otherwise H-covered Si(110), reaction SiH2Cl2(g) → SiH2Cl* + Cl* (dissociative adsorption; SiH2Cl goes to the Ge atom and Cl to the Si atom) at two bonded surface atoms (bare Si and bare Ge), 1.25 nm² cell by r²SCAN+rVV10 (remark: this method missed its lab check on barriers) -> ΔE‡ (from the adsorbed state) 0.15 eV, ΔE‡ measured from the infinitely separated reactants -0.22 eV, Ea,rev 1.83 eV, Ea,overall (largest energy increase from any state to a later one) 0.15 eV